Calculated properties

According to rev-vdW-DF2//r2SCAN+rVV10, the reaction HfCl4 → HfCl3* + Cl* at a full inhibitor layer of phenylphosphonic acid (bound by PhPO3H2 + OH* → PC6H5O3* + H* + H2O; 3.3 per nm²), less one molecule per cell, on a-HfO2 (6.7 OH/nm²) (1.19 nm² periodic slab model) (remark: not checked against measurements; one patch of a glass that a learned potential made) has a ΔETS (vs. separated reactants) of -0.43 eV, a reaction barrier from the adsorbed state of 0.86 eV and an inhibitor-induced shift in transition-state energy (inhibited minus uninhibited surface, each at its best site) of 1.33 eV.

At the r2SCAN+rVV10 level, the reaction HfCl4 → HfCl3* + Cl* at a full inhibitor layer of aniline (bound by aniline → C6H6N* + ½ H2; 3.9 per nm²), less one molecule per cell, on Mo(110), with half a layer of O in threefold hollows (2×1) (1.82 nm² cell) (remark: not checked against measurements; the top may be a constrained point on the way into the layer) shows a ΔETS (vs. separated reactants) of -0.18 eV.

According to r2SCAN+rVV10, the reaction [C6H6N]* + Ru(tmm)(CO)3 → [C6H6N]Ru(tmm)(CO)2* + CO (Ru(tmm)(CO)3 = tricarbonyl(trimethylenemethane)ruthenium) at a full inhibitor layer of aniline (bound by aniline → C6H6N* + H*; 3.6 per nm²) on clean (111) face of CoSi2 exposing a Si-Co-Si triple layer (1.10 nm² periodic slab model) (remark: not checked against measurements; from a constrained structure, not a true saddle) has a ΔETS (vs. separated reactants) of 4.76 eV and a reaction barrier from the adsorbed state of 5.39 eV.

According to r2SCAN+rVV10, the reaction Mn(EtCp)2 → Mn(EtCp)* + EtCp* (Mn(EtCp)2 = bis(ethylcyclopentadienyl)manganese) on Cu (111), bare (0.88 nm² periodic slab model) (remark: this method missed its lab check on barriers; crowded by its periodic images; the gas's spin state is unsure) has a ΔETS (vs. separated reactants) of -1.52 eV.

At the rev-vdW-DF2//r2SCAN+rVV10 level, the reaction MoO2Cl2 → MoO2Cl* + Cl* at a full inhibitor layer of methanesulfonic acid (bound by MeSO3H → CH3SO3* + ½ H2; 5.6 per nm²) on bare TiN(100) (1.78 nm² cell) (remark: not checked against measurements; from a constrained structure, not a true saddle; its electronic state is in doubt) shows a ΔETS (vs. separated reactants) of 4.69 eV, a reaction barrier from the adsorbed state of 5.04 eV and an inhibitor-induced shift in transition-state energy (inhibited minus uninhibited surface, each at its best site) of 7.94 eV.

According to rev-vdW-DF2//r2SCAN+rVV10, the reaction TaCl5 → TaCl4* + Cl* at a full inhibitor layer of (dimethylamino)trimethylsilane (bound by SiMe3(NMe2) → SiC5H14N* + ½ H2; 1.9 per nm²), less one molecule per cell, on Ru (0001), bare (1.57 nm² periodic slab model) (remark: not checked against measurements; an unconfirmed saddle) has a ΔETS (vs. separated reactants) of -3.48 eV, a reaction barrier from the adsorbed state of 0.22 eV and an inhibitor-induced shift in transition-state energy (inhibited minus uninhibited surface, each at its best site) of -0.14 eV.

At the r2SCAN+rVV10 level, the reaction N-H* + Mn(EtCp)2 → N-Mn(EtCp)* + EtCpH (Mn(EtCp)2 = bis(ethylcyclopentadienyl)manganese) on amorphous Si3N4 with 4.3 NH2 and 4.3 NH per nm² (1.16 nm² cell) (remark: this method missed its lab check on barriers; its edge-sharing tetrahedra may be unusually reactive; one patch of a glass that a learned potential made; the gas's spin state is unsure; the slab has a lower form) shows a ΔETS (vs. separated reactants) of -0.52 eV.

At the rev-vdW-DF2//r2SCAN+rVV10 level, the reaction O-[C3H9Si]* + MoCl5 → O-MoCl4* + [C3H9Si]Cl at a full inhibitor layer of (dimethylamino)trimethylsilane (bound by SiMe3(NMe2) + H* → SiC3H9* + C2H7N; 3.4 per nm²), less one molecule per cell, on Si(100)-(2×1) with one Si–OH and one Si–H per dimer and all Si–OH sites along the same edge of the row (1.18 nm² periodic slab model) (remark: not checked against measurements; an unconfirmed saddle; its electronic state is in doubt) shows a ΔETS (vs. separated reactants) of 1.01 eV.

According to optB88-vdW//r2SCAN+rVV10, the reaction [C7H18NO2Si]* + Ru(tmm)(CO)3 → [C7H18NO2Si]Ru(tmm)(CO)2* + CO (Ru(tmm)(CO)3 = tricarbonyl(trimethylenemethane)ruthenium) at a full inhibitor layer of (3-aminopropyl)triethoxysilane (bound by APTES + H* → SiC7H18NO2* + C2H6O; 0.7 per nm²) on SiOCH model surface of methylated a-SiO2 (2.8 Si-CH3/nm², 1.4 OH/nm²) (1.45 nm² periodic slab model) (remark: not checked against measurements; an unconfirmed saddle; one patch of a glass that a learned potential made; the slab may have a lower form) has a ΔETS (vs. separated reactants) of 0.94 eV and a reaction barrier from the adsorbed state of 1.82 eV.

According to HSE06-D3(BJ)//r2SCAN+rVV10, the reaction [C6H5N]H* + InCp → [C6H5N]In* + CpH (InCp = (cyclopentadienyl)indium) at a full inhibitor layer of aniline (bound by aniline + OH* → C6H6N* + H2O; 4.5 per nm²), less one molecule per cell, on a-Al2O3 (7.2 OH/nm²) (1.11 nm² periodic slab model) (remark: not checked against measurements; one patch of a glass that a learned potential made; the slab has a lower form) has a ΔETS (vs. separated reactants) of 0.98 eV, a reaction barrier from the adsorbed state of 1.47 eV, a ΔE, separated reactants → adsorbed products of 0.27 eV and a reaction energy including product desorption, relative to the separated reactants of 0.82 eV.

At the HSE06-D3(BJ)//r2SCAN+rVV10 level, the reaction MoCl5 → MoCl4* + Cl* at a full inhibitor layer of acetic acid (bound by AcOH + OH* → C2H3O2* + H2O; 3.4 per nm²) on amorphous WO3 with 4.1 OH per nm² (a model of tungsten's native oxide) (1.46 nm² cell) (remark: not checked against measurements; one patch of a glass that a learned potential made) shows a ΔETS (vs. separated reactants) of -0.67 eV, a reaction barrier from the adsorbed state of 0.64 eV, an inhibitor-induced shift in transition-state energy (inhibited minus uninhibited surface, each at its best site) of 0.28 eV and a ΔE, separated reactants → adsorbed products of -1.53 eV.

According to rev-vdW-DF2//r2SCAN+rVV10, the reaction Hf(NMe2)4 → C8H23HfN4* + H* (by C-H scission; Hf(NMe2)4 = tetrakis(dimethylamido)hafnium) at a full inhibitor layer of benzenethiol (bound by PhSH → C6H5S* + ½ H2; 2.0 per nm²), less one molecule per cell, on W (110), bare (1.48 nm² periodic slab model) (remark: not checked against measurements) has a ΔETS (vs. separated reactants) of -1.44 eV, a reaction barrier from the adsorbed state of 0.41 eV, an inhibitor-induced shift in transition-state energy (inhibited minus uninhibited surface, each at its best site) of 1.60 eV and a ΔE, separated reactants → adsorbed products of -2.10 eV.

At the r2SCAN+rVV10 level, the reaction O-H* + MoO2(acac)2 → O-MoO(OH)(acac)2* (MoO2(acac)2 = bis(acetylacetonato)dioxomolybdenum) on OH-covered Cu2O(100) (5.6 bridging OH per nm²), a model for native Cu oxide (1.43 nm² periodic slab model) (remark: this method missed its lab check on barriers; a higher saddle may lie on the way; an unconfirmed saddle) shows a ΔETS (vs. separated reactants) of -0.34 eV.

According to r2SCAN+rVV10, the reaction O-H* + MoO2Cl2 → O-MoO2Cl* + HCl at a full inhibitor layer of 3-hexyne (bound by hexyne + H* → C6H11*; 2.8 per nm²) on wurtzite CoO(0001) with 5.7 bridging OH per nm² (a model of cobalt's native oxide) (1.40 nm² cell) (remark: not checked against measurements; a higher saddle may lie on the way; an unconfirmed saddle) has a ΔETS (vs. separated reactants) of 0.65 eV, a reaction barrier from the adsorbed state of 1.14 eV and an inhibitor-induced shift in transition-state energy (inhibited minus uninhibited surface, each at its best site) of 2.29 eV.

According to rev-vdW-DF2//r2SCAN+rVV10, the reaction O-H* + MoF6 → O-MoF5* + HF on GaN(0001), with OH on three in four of the top Ga atoms and H2O on the rest (1.05 nm² cell) (remark: r2SCAN+rVV10 missed its lab check on barriers; a higher saddle may lie on the way; the polar slab has an unscreened field; the slab has a lower form) has a ΔETS (vs. separated reactants) of -0.80 eV.

According to r2SCAN+rVV10, the reaction HfCp(NMe2)3 → C11H22HfN3* + H* (by C-H scission; HfCp(NMe2)3 = (cyclopentadienyl)tris(dimethylamido)hafnium) on bare NiAl(110) (0.92 nm² cell) (remark: this method missed its lab check on barriers) has a ΔETS (vs. separated reactants) of -0.22 eV.